First-principles data

[Al(C2H4NO2)2(H2O)2]+ in aqueous media (octahedral, singlet, ligand bound by 2 amine N and 2 carboxyl O; ligand, in any protonation state: glycinate) was studied in ωB97M-V/SMD//B3LYP-D4 with no outer waters, where its Wiberg bond order from Al to the ligand's carboxyl O equals 0.44, its Wiberg bond order from Al to the ligand's amine N equals 0.36 and its Wiberg bond order from Al to water equals 0.35.